crystal & symmetry & system & method & remark & result \\
\hline
dissociation of an isolated AlBr$_3$(C$_2$H$_4$) molecule into AlBr$_2$(C$_2$H$_4$) and Br⁻ upon capture of a free electron & - & - & PBE0-D3(BJ)//ωB97X-D3(BJ) & not checked against measurements & reaction threshold energy from thermochemistry at 0 K 0.28 eV \\
amorphous SiO$_2$ with a surface Si-CH$_3$ density of 4.1 nm⁻² & - & etch step (*O)2Si(CH3)2 + HF(g) + H2O(g) → (*O)SiF(CH3)2 + *OH + H2O(g) (HF breaking the Si-O back bond, with H2O as the proton's relay), 1.45 nm² slab cell, reaction at the Si with starting bonds of 1.64 and 1.65 Å to O and 1.84 and 1.85 Å to C, of which the 1.65 Å one is cleaved & RPBE//r2SCAN+rVV10 & r2SCAN+rVV10 missed its lab check on barriers; may include the release of crowding strain; one patch of a glass that a learned potential made; one site of one small amorphous model & TS energy relative to isolated reactants 1.09 eV; transition-state energy relative to the adsorbed products 1.39 eV \\
Ta$_4$N$_5$ & I4/m & - & PBEsol on r2SCAN geometries & - & formation enthalpy -1.26 eV per atom \\
InGaZnO$_4$ & P2/m & Al–Zn complex (Al$_{Ga}$–Zn$_{Ga}$), ordered Ga/Zn rows, net charge 0, S = 1/2 spin state, roughly Cs-symmetric & r2SCAN on HSE06 geometries & - & total spin population on the Al atoms -0.01 electrons; total spin population on the Ga atoms 0.00 electrons; total spin population on the In atoms 0.00 electrons; total spin population on the O atoms 0.96 electrons; total spin population on the Zn atoms 0.05 electrons \\
gas-phase reaction Ta(iBu)Cl4 → TaHCl4 + Me2C=CH2 & - & - & transition-state theory on ωB97M(2)//PBE0-D3(BJ) & not checked against measurements; the saddle lies below the separated products & base-10 logarithm of the high-pressure limiting rate constant (in s⁻¹) at 200 °C 3.4; base-10 logarithm of the high-pressure limiting rate constant (in s⁻¹) at 300 °C 5.1; base-10 logarithm of the high-pressure limiting rate constant (in s⁻¹) at 400 °C 6.3 \\
CH2CN adsorbed on Ni/Si-terminated NiSi(111) precovered with 13.0 Si per nm² & - & 1.16 nm² cell & rev-vdW-DF2 & - & q$_{Bader}$(ads) -2.13 e; adsorption-induced work function change -0.18 eV; upper end of the adsorbate's harmonic vibrational spectrum 3121 cm^-1 \\
Ge & P63/mmc & I2 stacking fault on (0001) & LDA on r2SCAN geometries & - & planar fault energy -81.0 mJ/m² \\
wurtzite AlN with B on 16.7% of the cation sites & - & (0001) film at +3% biaxial strain, one quasi-random Al40B8N48 cell & r2SCAN+rVV10 & - & mean Z* of Al normal to the c axis 2.56 e; mean Z*$_∥$(Al), parallel to c 2.78 e; mean Z* of B normal to the c axis 2.43 e; mean Z*$_∥$(B), parallel to c 2.35 e; mean Z* of N normal to the c axis -2.54 e; mean Z*$_∥$(N), parallel to c -2.71 e \\